First-principles data

| Formula | Case | Functional | Remark | Electronic energy of the doublet relative to the quartet [eV] |
|---|---|---|---|---|
| gaseous RhOCl⁻ | quartet, anion of: chlorooxorhodium | ωB97M-V//ωB97X-D3(BJ) | the doublet is spin-contaminated, so the true gap may differ much | 0.34 |
| gaseous IrF3⁻ | quartet, anion of: iridium trifluoride | PBE0-D3(BJ)//ωB97X-D3(BJ) | a ground state's spin is unsure | 0.14 |